Calculated properties

r2SCAN+rVV10 predicts that C2H8NO2P [P21/c] has a dNN(H–N) of 1.04 Å, a dNN(C–H) of 1.09 Å and a dNN(P–O) of 1.51 Å.